{"compound": "silver phosphate", "space_group": "P-43n, No. 218", "method": "r²SCANh", "computed VBM–CBM gap [eV]": 1.47}
{"compound": "La3CuAl2O9 (lanthanum copper aluminum oxide)", "space_group": "P-3c1, No. 165", "system": "neutral oxygen vacancy, in the oxygen-rich limit", "method": "r2SCAN", "energy of formation [eV]": 2.15}
{"compound": "AuTaO4", "space_group": "P2/c", "method": "HSE06", "computed VBM–CBM gap [eV]": 2.45}
{"compound": "Tl4P2O7", "space_group": "P-3m1", "method": "r2SCAN", "bulk elastic modulus [GPa]": 42}